At the transition-state theory on optB88-vdW//r²SCAN+rVV10 level, the reaction O-H* + SiMe2Cl2 → O-SiMe2Cl* + HCl (SiMe2Cl2 = dichlorodimethylsilane) on methylated amorphous SiO2 (a model of SiOCH), with 2.8 Si-CH3 and 1.4 OH per nm² (1.45 nm² cell, gas at 10 Pa) (remark: r2SCAN+rVV10 missed its lab check on sticking probabilities; one patch of a glass that a learned potential made; the slab may have a lower form) shows an E_a(from adsorbed state, 250 °C) in the Arrhenius rate law of 1.13 eV, a log k (base 10, k in s⁻¹) for the surface reaction from the adsorbed state at 250 °C of 0.7, a log10(k_−1/s⁻¹) for the reverse step at 250 °C of -1.3 and a log10 of the reaction probability per surface collision at 250 °C of -9.4.

According to LAK + Landauer transport, Ta at the (10-12)[1-210] symmetric tilt boundary in hexagonal close-packed Ru (replacing Ru, 2.92 solute atoms per nm²) (remark: the same calculation in r2SCAN missed its lab check on pure metals' clean boundaries; may not be converged) has a solute-induced increase in specific grain boundary resistance of -0.006 fΩ m², an area-normalized resistance of 0.544 fΩ m², an average reflection probability R of 48.7 % and a Landauer conductance per unit area of 0.8952 ×10¹⁵ S/m².